crystal & system & theory & remark & Co 2p3/2 relative binding energy (substrate line set to zero) [eV] \\
\hline
bare Co(0001) surface & surface Co atom (bonded to H and 9 Co; level with the adsorbate-free surface's top heavy atom; one of 2 alike) beside reacted PH3 (split into PH2 (on Co) and H (on Co)), coverage 1.19 per nm² & PBEsol ΔSCF on r²SCAN+rVV10 geometries & its lab check passed, but had no case like this; other products may be lower; about the mean of a spin-split line & -0.16 \\